Simulation summary

[PBE] CrBr₂ (space group P4₂/mnm): net magnetization = 1.33 μB per atom
[r²SCAN] Pr₂CuO₄ (space group I4/mmm): net magnetization = 0.50 μB per atom
[r²SCAN] H₂MnFeO₄ (space group Pmc2₁), -1.5% strain along [010], no Poisson relaxation: net magnetization = 0.12 μB per atom
[RPBE] CoPd3Ge2 (space group Amm2): net magnetization = 0.27 μB per atom
[r²SCAN] RbK₂Ni₂F₇ (space group I4/mmm): net magnetization = 0.00 μB per atom
[r²SCAN] KCoPbO₄ (space group Pnma): net magnetization = 0.00 μB per atom
[PW91] Fe₂PtPd₃Ni₂ (space group Pmm2): net magnetization = 1.13 μB per atom
[PBE] MnFeNi2 (space group Pmmm), -2% biaxial strain in the (100) plane: net magnetization = 1.84 μB per atom
[PBE] C14 Laves phase NbFe₂ (space group P6₃/mmc), biaxially strained by +2% in the (0001) plane: net magnetization = 0.84 μB per atom
[PBEsol] awaruite (Ni₃Fe), +2.4% (110) biaxial strain, out-of-plane dimension fixed: net magnetization = 1.19 μB per atom [experimental value: unstrained Ni3Fe (Cu3Au type, Pm-3m): saturation moment per atom = 1.2 μB (0 K, ordered state)]
[r²SCAN] K2CoPtF6 (space group P4/mmm) (remark: doubtful: a missing or small moment may come from starting with too little spin, or none): net magnetization = 0.23 μB per atom
[PBEsol] Cu₂FeSnS₄ (space group Fmm2), applied [010]–[100] shear of +2.25%: net magnetization = 0.00 μB per atom